* aluminum indium arsenide Al$_5$InAs$_6$ (space group P31m): GFN1-xTB (tight binding) energy relative to the composition-weighted average of InAs and AlAs in their P3m1 forms -151.4 meV atom⁻¹